Simulation summary

single Ru adatom on monolayer h-BN under 1.5% of biaxial tension
functional: transition-state theory on PBEsol with r2SCAN+rVV10's prefactor
remark: the same calculation in r2SCAN+rVV10 missed its lab check on barriers
rate constant k_hop(25 °C) per path, easiest direction: 1600 s⁻¹
rate constant k_hop(100 °C) per path, easiest direction: 120000 s⁻¹
rate constant k_hop(250 °C) per path, easiest direction: 1.6e+07 s⁻¹
rate constant k_hop(400 °C) per path, easiest direction: 2.4e+08 s⁻¹

wurtzite ZnO [P63mc, no. 186], Pd_Zn center, charge +1, spin 3/2, about C3v symmetry, nucleus: Zn with 4 O at 1.95 to 2.02 Å, 3.24 Å from the atom with the most spin, mean of 3 alike
functional: HSE06
C_Q(⁶⁷Zn): 12.8 MHz
nuclear quadrupole coupling asymmetry η: 0.36
integrated spin magnetization in the atom's Voronoi volume: 0.003 electrons
spin-up minus spin-down s occupation in the atom's PAW sphere: -0.001 electrons
integrated p spin density inside the atomic PAW sphere: -0.001 electrons
integrated d spin density inside the atomic PAW sphere: 0.005 electrons